Calculated properties

formula	symmetry	theory	300 K resistivity of 8-nm-wide square nanowires calculated with the r²SCAN functional [μΩ cm]
SrB3C3	Pm-3n	r²SCAN	62.6
Pd4W	I4/m	r²SCAN	35.5
Zr5BC4	I4/m	r²SCAN	23.6
GaSn9	I-4	r²SCAN	75.0
ZrSi2	Cmcm	r²SCAN	32.6
Al2BeHo2B7	Amm2	r²SCAN	13.8
VB3	R-3m	r²SCAN	52.5
Nb2TaO3	P4/mmm	r²SCAN	34.4
ordered Mg0.5Cd0.5In	P4/mmm	r²SCAN	17.4
Bi2NbHf	P4mm	r²SCAN	26.8
DyMgPdAg	F-43m	r²SCAN	29.6
Nb2TiB4	Immm	r²SCAN	25.5